Simulation summary

formula & space group & method & result \\
\hline
ordered Mg$_{0.75}$Zn$_{0.25}$S & #8 & DFT-r2SCAN & density 2.536 g/cm³; mean distance to the nearest neighbour 2.392 Å; lattice constant a 14.54 Å; lattice constant b 3.962 Å; lattice constant c 6.871 Å; β of the conventional cell 118.1 ° \\
ordered Al$_{0.5}$In$_{0.5}$As$_{0.25}$Sb$_{0.75}$ & #38 & DFT-PBEsol & density 4.994 g/cm³; mean distance to the nearest neighbour 2.627 Å; lattice constant a 4.412 Å; lattice constant b 8.774 Å; lattice constant c 12.43 Å; mean distance from Al to its 4 nearest neighbours 2.632 Å \\